Computed values

DFT-PBEsol predicts that SnTiO4 (No. 164) (on the lattice of GeTiO4) has a mean nearest-neighbor separation of 1.749 Å and a ⟨d⟩ from the Sn site to its 4 NNs of 1.827 Å.